DFT results

tetragonal Na$_{3}$H$_{2}$F (I4/mmm) was studied in r2SCAN+D4, where its mean electronic relative permittivity equals 2.444, its long-wavelength refractive index (mean over directions) equals 1.563 and its birefringence (extraordinary less ordinary index) equals -0.026. Within r2SCAN meta-GGA, Mg2BeHgZn2S6 (C2, #5) is found to have a mean electronic relative permittivity of 5.181 and a long-wavelength refractive index (mean over directions) of 2.276. tetragonal Pb$_{4}$CdS$_{5}$ (I4) was studied in DFT (PBEsol) (remark: doubtful), where its mean electronic relative permittivity equals 15.48 and its long-wavelength refractive index (mean over directions) equals 3.935. monoclinic Na$_{3}$Li$_{2}$InO$_{4}$ (C2) was studied in r2SCAN+D3(BJ)-ATM, where its mean electronic relative permittivity equals 3.154 and its long-wavelength refractive index (mean over directions) equals 1.776. Cs2Y2MgZnSe6 (Amm2) was studied in DFT (PBEsol), where its mean electronic relative permittivity equals 5.426 and its long-wavelength refractive index (mean over directions) equals 2.329. Ca4SnPbTe6 (C2/m) was studied in DFT (PBEsol), where its mean electronic relative permittivity equals 11.31 and its long-wavelength refractive index (mean over directions) equals 3.363. Y3InS6 (R3) was studied in r2SCAN+D3(BJ), where its mean electronic relative permittivity equals 6.083, its long-wavelength refractive index (mean over directions) equals 2.466 and its birefringence (extraordinary less ordinary index) equals -0.022. LiAgZnSiSe3Te (P1) was studied in DFT (PBEsol) (remark: doubtful), where its mean electronic relative permittivity equals 7.631 and its long-wavelength refractive index (mean over directions) equals 2.763. Within r2SCAN+D3(BJ)-ATM, monoclinic Li$_{2}$TlRhO$_{4}$ (P2/m) is found to have a mean electronic relative permittivity of 6.150 and a long-wavelength refractive index (mean over directions) of 2.480. Within AK13, monoclinic BaSiP$_{2}$O$_{8}$ (C2/m) is found to have a mean electronic relative permittivity of 2.610 and a long-wavelength refractive index (mean over directions) of 1.616. Within HLE16, tetragonal YScAs$_{2}$O$_{8}$ (I-4m2) is found to have a mean electronic relative permittivity of 3.542, a long-wavelength refractive index (mean over directions) of 1.882 and a birefringence (extraordinary less ordinary index) of 0.172. Hf2GeTiO8 (Cmm2) (on the lattice of Hf2ZrTiO8) was studied in r2SCAN meta-GGA, where its mean electronic relative permittivity equals 4.968 and its long-wavelength refractive index (mean over directions) equals 2.229. PtSiS (Pca21) was studied in r2SCAN meta-GGA, where its mean electronic relative permittivity equals 13.57 and its long-wavelength refractive index (mean over directions) equals 3.683. Within r2SCAN meta-GGA, cubic Ba$_{2}$TlTaO$_{6}$ (Fm-3m) is found to have a mean electronic relative permittivity of 4.831, a long-wavelength refractive index (mean over directions) of 2.198 and a birefringence (extraordinary less ordinary index) of 0.000. hexagonal CsCuTe (P-6m2) was studied in DFT (PBEsol) (remark: doubtful), where its mean electronic relative permittivity equals 8.043, its mean lattice thermal conductivity at 300 K equals 2.250 W/(m K), its lattice thermal conductivity across the c axis at 300 K equals 2.653 W/(m K), its lattice thermal conductivity along the c axis at 300 K equals 1.444 W/(m K), its mean lattice thermal conductivity at 300 K with a single isotope of each element equals 2.262 W/(m K) and its long-wavelength refractive index (mean over directions) equals 2.836. Within DFT (PBEsol), tetragonal MgCd$_{4}$Se$_{5}$ (I-4m2) (remark: doubtful) is found to have a mean electronic relative permittivity of 7.101 and a long-wavelength refractive index (mean over directions) of 2.665. Within r2SCAN meta-GGA, monoclinic K$_{3}$Sc$_{3}$Te$_{5}$Se (Cm) is found to have a mean electronic relative permittivity of 6.839 and a long-wavelength refractive index (mean over directions) of 2.615. In experiments on unstrained ZnSe (F-43m), the electronic permittivity is 5.7. In experiments on unstrained ZnSe (phase not stated), the refractive index is 2.66 (single crystal, at 550 nm, cubic). wurtzite ZnSe (-0.5% axial strain in the [11-20] direction) was studied in DFT (PBEsol) (remark: doubtful), where its mean electronic relative permittivity equals 7.240 and its long-wavelength refractive index (mean over directions) equals 2.691. Within r2SCAN+D3(BJ), monoclinic Ca$_{4}$ClF$_{7}$ (Pm) is found to have a mean electronic relative permittivity of 2.295 and a long-wavelength refractive index (mean over directions) of 1.515. trigonal BaSrAl$_{3}$GaO$_{8}$ (P3) was studied in r2SCAN+D4, where its mean electronic relative permittivity equals 3.004, its long-wavelength refractive index (mean over directions) equals 1.733 and its birefringence (extraordinary less ordinary index) equals -0.035. tetragonal CsMg$_{4}$PAs$_{2}$ (P4/mmm) (biaxial ε$_{∥}$ = -2%, (100) plane) was studied in DFT (PBEsol) (remark: doubtful), where its mean electronic relative permittivity equals 7.617 and its long-wavelength refractive index (mean over directions) equals 2.760. monoclinic FrCsIn$_{2}$S$_{4}$ (C2) was studied in DFT (PBEsol), where its mean electronic relative permittivity equals 4.037 and its long-wavelength refractive index (mean over directions) equals 2.009. Within r2SCAN meta-GGA, monoclinic Na$_{2}$In$_{4}$I$_{3}$Cl$_{3}$ (C2) is found to have a mean electronic relative permittivity of 5.481 and a long-wavelength refractive index (mean over directions) of 2.341. tetragonal MgIn$_{2}$S$_{4}$ (P-42m) was studied in AM05, where its mean electronic relative permittivity equals 5.326, its long-wavelength refractive index (mean over directions) equals 2.308 and its birefringence (extraordinary less ordinary index) equals -0.094. Within DFT (PBEsol), monoclinic Cd$_{2}$Sn$_{3}$O$_{8}$ (C2/m) (P = 3 GPa) (remark: doubtful) is found to have a mean electronic relative permittivity of 4.450 and a long-wavelength refractive index (mean over directions) of 2.110. orthorhombic SrLaAuSTe$_{2}$ (Cmcm) (biaxial ε$_{∥}$ = -0.8%, (001) plane) was studied in r2SCAN meta-GGA (remark: doubtful), where its mean electronic relative permittivity equals 8.453 and its long-wavelength refractive index (mean over directions) equals 2.907. Within DFT (PBEsol), Zn2Sn3O8 (C2/m) is found to have a mean electronic relative permittivity of 4.427 and a long-wavelength refractive index (mean over directions) of 2.104. tetragonal LiGaTe$_{2}$ (P-4m2) was studied in DFT (PBEsol) (remark: doubtful), where its mean electronic relative permittivity equals 8.170 and its long-wavelength refractive index (mean over directions) equals 2.858. Within DFT-LDA, cubic Al$_{3}$BN$_{4}$ (P-43m) is found to have a mean electronic relative permittivity of 4.793, a long-wavelength refractive index (mean over directions) of 2.189 and a birefringence (extraordinary less ordinary index) of 0.000. Within AM05, orthorhombic Ca$_{3}$MgC$_{8}$ (Immm) is found to have a mean electronic relative permittivity of 3.800 and a long-wavelength refractive index (mean over directions) of 1.950. Within DFT (PBEsol), monoclinic Sc$_{2}$InAl$_{3}$N$_{6}$ (Pm) is found to have a mean electronic relative permittivity of 7.852 and a long-wavelength refractive index (mean over directions) of 2.802. Within DFT (PBEsol), monoclinic Na$_{2}$La$_{2}$SeS$_{3}$ (Cm) is found to have a mean electronic relative permittivity of 5.546 and a long-wavelength refractive index (mean over directions) of 2.355.